Task: estimate the PET-OMat-S (machine-learned potential) result for hexagonal DyAgPb (P6_3mc, no. 186).
Answer: formation energy -0.4 eV/atom

Task: estimate the hybrid DFT (HSE06) result for the (001) surface plane of tetragonal Zr2N (I4_1/amd, no. 141) (slab thickness = 4.8 Å).
Answer: density of states within about 0.2 eV of the Fermi level 0.492 states/eV per atom

Task: estimate the DFT (r2SCAN) result for the (100) surface plane of tetragonal Zr2Rh2Au (P4/mbm, no. 127) (slab thickness = 3.7 Å).
Answer: work function 4.0 eV

Task: estimate the optB88-vdW result for neutral Va_Te (site 2 of 2) in monoclinic Pt4SSe5Te2 (Pm, no. 6) (supercell of 24 atoms).
Answer: density of states within about 0.4 eV of the Fermi level 0.343 states/eV per atom

Task: estimate the BLYP result for As_S in tetragonal MgAg2SnS4 (P-42m, no. 111) (on 1 of 16 sublattice sites).
Answer: net spin moment of the cell 1 μB and largest spin moment on one atom 0.437 μB

Task: estimate the DFT (r2SCAN) result for the (10-10) surface plane of rhombohedral La2Sc (R32, no. 155) (slab thickness = 7.1 Å).
Answer: work function 2.8 eV

Q: What does vdW-DF-cx give for neutral Va_Ta (site 1 of 3) in monoclinic Ta3W3Mo (Cm, no. 8) (28 atoms per supercell, pure elements as reference) (remark: doubtful: it includes the strain energy of another functional's geometry)?
A: The formation energy is 4.0 eV.

Task: estimate the DFT (r2SCAN) result for neutral Ga_i in trigonal GaBPSb (P3m1, no. 156) (supercell of 36 atoms).
Answer: calculated widest gap near the Fermi level 0.678 eV and calculated gap between filled and empty levels 0.000 eV

Q: What does r2SCAN+SOC give for MoPd5Ag2 (I4/mmm)?
A: The calculated band gap is 0.0 eV.

Q: What does DFT (r2SCAN) give for WNi3 (I4/mmm)?
A: The density of states within about 0.2 eV of the Fermi level is 0.644 states/eV per atom and the mean Fermi velocity is 3.261 10⁵ m/s.

Task: estimate the DFT (PBEsol) result for the (10-10) surface plane of hexagonal Mg3PtPd2Ga3 (P-62m, no. 189) (slab thickness = 6.0 Å).
Answer: surface energy 1.3 J/m2

Q: What does rev-vdW-DF2 give for the (110) surface plane of tetragonal Ta5W4Ru (P4/mmm, no. 123) (slab thickness = 4.5 Å)?
A: The work function is 4.9 eV.